PBEsol+D3(BJ) run on Cu₂GeS₂SeTeZn [Cm] (remark: doubtful: it includes the strain energy of another functional's geometry) finished: mixing energy relative to Cu₂ZnGeS₃Te and Cu₂ZnGeSe₃Te in the Cm structure = 8.804 meV/atom